Compound  Symmetry  Case  Method  Remark  A_iso(¹¹⁵In) [MHz]  ¹¹⁵In anisotropic HF coupling A_aniso (A∥ = A_iso + 2A_aniso) [MHz]
InGaZnO4  P2/m  interstitial O, Ga and Zn ordered in rows, charge +1, spin 1/2, about Cs symmetry, nucleus: In with 6 O at 2.16 to 2.24 Å, 4.64 Å from the atom with the most spin  r2SCAN on HSE06 geometries  the state is in doubt; the isotropic part lacks core polarization  -17.9  0.19
bixbyite In2O3  Ia-3  interstitial F next to interstitial F, charge -1, spin 1/2, about C1 symmetry, nucleus: In with 1 F at 2.16 Å and 6 O at 2.16 to 2.26 Å, 2.16 Å from the atom with the most spin  DD-PBE0 on HSE06 geometries  the isotropic part lacks core polarization  -69.0  -1.50